Simulation summary

Within PET-OMat-S (machine-learned potential), Fe6MgAs4 (#187) (remark: without LO-TO splitting) is found to have a highest optical phonon frequency at Γ of 324 cm-1.

Sc2SbS (#59) was studied in PBEsol (remark: without LO-TO splitting), where its highest optical phonon frequency at Γ equals 292 cm-1.

Within r2SCAN, NiRbO6I (#149) (remark: without LO-TO splitting) is found to have a highest optical phonon frequency at Γ of 710 cm-1.

AgPt4U (#216) was studied in PBEsol (remark: without LO-TO splitting), where its highest optical phonon frequency at Γ equals 277 cm-1.

ordered PbI1.5Br0.5 (#164) was studied in PBEsol (remark: without LO-TO splitting), where its highest optical phonon frequency at Γ equals 122 cm-1.

PdTa4 (#69) was studied in MACE-MPA-0 (machine-learned potential) (remark: without LO-TO splitting), where its highest optical phonon frequency at Γ equals 140 cm-1.

ordered Hf0.5Zr0.5O2 (#115) was studied in PBEsol (remark: without LO-TO splitting), where its highest optical phonon frequency at Γ equals 656 cm-1.

Within PBEsol, ordered Rb0.5K0.5PbBi (#156) (remark: without LO-TO splitting) is found to have a highest optical phonon frequency at Γ of 122 cm-1.

AgCuF2 (#51) was studied in PBEsol (remark: without LO-TO splitting), where its highest optical phonon frequency at Γ equals 365 cm-1.

Within EAM (force field), Ag5Al7 (Amm2) (remark: doubtful: it relaxed to a cell whose proportions differ from the given one's by over 8%; without LO-TO splitting) is found to have a highest optical phonon frequency at Γ of 271 cm-1.

GaInPt (#129) was studied in PBEsol (remark: without LO-TO splitting), where its highest optical phonon frequency at Γ equals 188 cm-1.

In2Cu2Mg3 (#166) was studied in PBEsol (remark: without LO-TO splitting), where its highest optical phonon frequency at Γ equals 279 cm-1.